DFT results

crystal, system, method, remark, result
gas-phase dissociative attachment (e + GeCl2(NH2) → NH2 + GeCl2⁻), -, B2GP-PLYP-D3(BJ)//ωB97X-D3(BJ), not checked against measurements, 0 K thermochemical threshold energy 0.20 eV
amorphous In-Ga-Zn-O (In:Ga:Zn = 4:1:1), "In atom (neighbours O at 2.10, 2.14, 2.18, 2.21 and 2.23 Å; H at 2.05 Å; nearest metal In at 3.21 Å; 2.05 Å from the defect) at an O vacancy holding two H (charge +2; as one H on metal and a hydroxyl; the missing O was bonded to 3 In and 1 Ga; nearest metals In at 2.2 Å, In at 2.2 Å, In at 2.3 Å, Ga at 2.4 Å and In at 3.1 Å)", r2SCAN, "not checked against measurements; a learned potential made the glass; without the cell's charged background, about 0.2 eV higher per unit of positive charge; with the core hole its sign may differ", "initial-state In 1s binding energy relative to the average for indium in the defect-free film 0.08 eV; In 1s binding energy shift without final-state effects, relative to the same atom in the absence of the defect 0.26 eV"